| formula | space group | system | method | result |
|---|---|---|---|---|
| RbAlSi | P63/mmc | on the lattice of KAlSi | M05-2X | computed bandgap 2.39 eV |
| orthorhombic In3BAl2Sb6 | No. 25 | - | PBEsol | ΔEf 0.08 eV/atom |